* Cs2AgRhI6 (cesium silver rhodium iodide) (Fm-3m, #225): r2SCAN meta-GGA calculated VBM–CBM gap 0.2 eV
* VAu intermetallic (P4/mmm, #123): DFT (PBE) formation energy per atom 0.0 eV per atom
* ReMn3H6 (rhenium manganese hydride) (R-3m, #166): r2SCAN+rVV10 maximum on-site magnetic moment 3.76 Bohr magnetons, volume magnetization μ_0M 0.00 T, energy gain of the FM state over the most stable alternative spin configuration -356.4 meV per magnetic atom
* K4Ru2OCl10 (I4/mmm, #139): r2SCAN+rVV10 cell volume per atom 25 Å3/atom
* Cs2Cr3SnO12 (R32): r2SCAN meta-GGA cell volume per atom 17 Å3/atom
* NiFeOF3 (P21, #4), transition: Néel: r2SCAN+U fit to orders molecular-field Néel point (fit to ordered spin states) 659 K, Weiss temperature θ from a fit to spin-configuration energies -686 K, magnon bandwidth from energy mapping 77 meV, magnon velocity from energy mapping 19.7 km s⁻¹
* ScPtP (F-43m): r2SCAN+rVV10 calculated V(dE_g/dV) -7.69 eV, pressure derivative of the band gap 53.8 meV per GPa, calculated hydrostatic deformation potential of the lowest direct gap (dE_g^dir/dlnV) -7.69 eV
* Cs2NaCeF6 elpasolite: r2SCAN+U (remark: the magnetic order is undecided) maximum on-site magnetic moment 0.93 Bohr magnetons, volume magnetization μ_0M 0.06 T, energy gain of the FM state over the most stable alternative spin configuration 0.0 meV per magnetic atom